Computed values

Task: estimate the r2SCAN with half a core hole result for an O atom (neighbours Ga at 1.84 Å (which has 4 O), In at 2.08 Å (5 O), In at 2.16 Å (6 O)) in amorphous phase of In-Ga-Zn-O with 3:1:1 cation stoichiometry (undefected host, quenched structure no. 4, broadening width 1 eV, energies corrected to reproduce the experimental peak in ZnO) (remark: such values missed their lab check; a learned potential made the glass).
Answer: photon energy at which the O K-edge absorption cross section first reaches 0.25 Mb 531.54 eV, O K-edge XAS centroid (528–548 eV) 538.63 eV, oxygen K-edge absorption peak energy (1st of 3 peaks) 534.2 eV, O K-edge absorption peak energy (2nd of 3 peaks) 538.8 eV and O K-edge XAS peak energy E_peak (3rd of 3) 541.4 eV

Q: What does r2SCAN+rVV10 give for one N2 molecule on free-standing monolayer 1H-MoS2 with one Mo vacancy (at the maximum of the minimum-energy path through the sheet) (remark: the gas bonds to the opening on its way, and may stay there)?
A: The pore widening, taken as the average in-plane shift of the nearest atoms away from the guest is -0.01 Å, the displacement of the most displaced sheet atom is 0.46 Å, the E_def(sheet) is 1.45 eV and the net spin magnetic moment μ_s is 0.00 μB.

Q: What does r2SCAN give for Nb at the Σ13 (431)[-111] symmetric tilt grain boundary in bcc Mo (substituting for Mo 3.5 Å from the boundary plane, one solute atom per 1.01 nm²) (remark: this method missed its lab check)?
A: The ΔE_seg (bulk Mo substitutional reference, negative = exothermic segregation) is 0.05 eV.

Q: What does rev-vdW-DF2 on r2SCAN+rVV10 geometries give for the reaction Si-C + CH3OH → Si-OCH3 + H-C of one molecule with one Si-C bond in a-SiCN:H with 39 at.% H (modeled as Si36N22C28H54) (a single typical 1.89 Å bond between the attacked Si (bound to 3 N, 1 C) and the leaving C (bound to 2 H, 2 Si, angles to the bond 107°, 110°, 115°)) (remark: not checked against measurements; the glass is a bond-switching model)?
A: The pre-reaction complex (PRC) formation energy from the free gas molecule and the empty glass host is -0.57 eV.

Q: What does HSE06//r2SCAN+rVV10 give for the removal of one surface atom as GeH2(g) on H-adsorbed Ge(100) (θ = 9.4 H/nm², clean starting surface: p(2×2), buckled dimers) (1.28 nm² slab cell) (remark: not checked against measurements; a rebuilt layer, which a real surface needn't reach; an upper bound)?
A: The removal energy of the most easily removed site found, with surface species providing any ligands is 3.72 eV.

Q: What does DD-RSH-CAM give for rhenium on the hafnium site in ferroelectric orthorhombic HfO2?
A: The r_min(Re–O), charge state q = 0 is 1.98 Å, the Re off-site displacement, q = 0 is 0.27 Å, the r_min(Re–O), charge state q = -1 is 2.01 Å, the Re off-site displacement, q = -1 is 0.40 Å, the r_min(Re–O), charge state q = -2 is 2.08 Å and the Re off-site displacement, q = -2 is 0.52 Å.

Q: What does LAK on r2SCAN geometries give for an O atom (bonded to 1 Ga and 2 Zn; 2.80 Å from the defect) at an O vacancy (charge +2; the missing O was bonded to 2 In, 1 Ga and 1 Zn; nearest metals Ga at 2.1 Å, Zn at 2.4 Å, In at 2.4 Å, In at 2.6 Å and Ga at 3.2 Å) in amorphous phase of In-Ga-Zn-O with 2:1:2 cation stoichiometry (remark: such values missed their lab check; a learned potential made the glass)?
A: The ¹⁷O C_Q is 4.73 MHz.

Task: estimate the PBEsol on r2SCAN geometries result for ruthenium diffusion by exchange with a vacancy in TiC [Fm-3m] (occupying the C lattice site, associated with a missing C atom) (remark: not checked against measurements).
Answer: impurity–vacancy binding energy (positive if attractive) 0.64 eV